Compound; Space group; Case; Theory; Long-wave refractive index by independent particles; Long-wave birefringence by independent particles
AgPO3; P212121, No. 19; gap: HSE06, wavelength: 1550, thickness: 500; r²SCAN+rVV10 with independent particles and HSE06's gap, at long wavelengths; 1.76; 0.018